DFT results

* 15R-ZnS, B substituting for Zn (site 3 of 5), 6.67% B: r²SCAN lattice constant a 3.797 Å, lattice constant c 45.93 Å, mean distance from the doped site to its 4 nearest neighbours 1.976 Å, change in volume per atom -2.334 %
* MgZnSe2 in P3m1, no. 156: GGA-PBE lattice constant a 4.143 Å, lattice constant c 13.58 Å
* FeNiP in P-62m, no. 189: GGA-PBEsol lattice constant a 5.703 Å, lattice constant c 3.367 Å
* InGaPSb in P3m1, no. 156, Te dopant on a P site (Te_P), (0001) biaxial strain ε∥ = +2% (ordered-cell indexing), 1 of 9 sublattice sites: GGA-PBE lattice constant a 4.359 Å, lattice constant c 7.133 Å, mean distance from the doped site to its 4 nearest neighbours 2.928 Å, change in volume per atom 0.399 %
* Ga3NAs2 in I-4m2, no. 119: GGA-PBE lattice constant a 3.801 Å, lattice constant c 15.92 Å, density 5.386 g/cm³, mean distance to the nearest neighbour 2.277 Å, shortest distance between two atoms 2.134 Å
* GeSiO4 in C2, no. 5, N dopant on an O site (N_O) (site 2 of 5), 6.25% N-doped: GGA-PBE lattice constant a 7.075 Å, lattice constant b 7.952 Å, lattice constant c 7.095 Å, mean distance from the doped site to its 2 nearest neighbours 1.716 Å, change in volume per atom -0.187 %
* HfTi2Si3C6 in P31m, no. 157, B dopant on a C site (B_C) (next to 3 Si and 1 Ti), 5.56% B-doped: r²SCAN lattice constant a 5.720 Å, lattice constant c 5.170 Å, mean distance from the doped site to its 4 nearest neighbours 2.073 Å, change in volume per atom 0.845 %
* SnSi7C8 in P3m1, no. 156: r²SCAN lattice constant a 3.138 Å, lattice constant c 20.65 Å
* Ca2SbBr in P-6m2, no. 187: GGA-PBEsol lattice constant a 5.290 Å, lattice constant c 6.044 Å, density 3.195 g/cm³, mean distance to the nearest neighbour 3.022 Å, shortest distance between two atoms 3.022 Å
* bcc Fe, substitutional Mo atom (Mo_Fe), 1-in-32 replacement: GGA-PBEsol (remark: doubtful) lattice constant a 2.801 Å, mean distance from the doped site to its 8 nearest neighbours 2.460 Å, change in volume per atom 1.635 %
* ZnAl2O4 spinel in Fd-3m, no. 227, Ga dopant on a Zn site (Ga_Zn), 12.5% Ga-doped: r²SCAN lattice constant a 8.103 Å, mean distance from the doped site to its 4 nearest neighbours 1.953 Å, change in volume per atom 0.836 %
* MgGeNP in P3m1, no. 156: GGA-PBEsol lattice constant a 3.557 Å, lattice constant c 6.105 Å, density 3.523 g/cm³, mean distance to the nearest neighbour 2.018 Å, mean distance from Ge to its nearest neighbour 1.812 Å
* CuAlAsBr in I212121, under -1.6% of biaxial strain in the (001) plane (on the ordered crystal's own axes): GGA-PBE lattice constant a 5.813 Å, lattice constant b 6.010 Å, lattice constant c 11.59 Å
* Cd2ZnTe3 in P3m1, no. 156: GGA-PBE lattice constant a 4.564 Å, lattice constant c 22.62 Å
* C54 TiSi2 in Fddd, V substituting for Ti, 25% V: r²SCAN lattice constant a 4.730 Å, lattice constant b 8.145 Å, lattice constant c 8.463 Å, mean distance from the doped site to its 10 nearest neighbours 2.623 Å, change in volume per atom -2.925 %
* marcasite-type FeSe2 in Pnnm, no. 58, Sb dopant on a Se site (Sb_Se), 1-in-16 replacement: GGA-PBEsol lattice constant a 4.783 Å, lattice constant b 5.726 Å, lattice constant c 3.538 Å, mean distance from the doped site to its 4 nearest neighbours 2.501 Å, change in volume per atom 1.783 %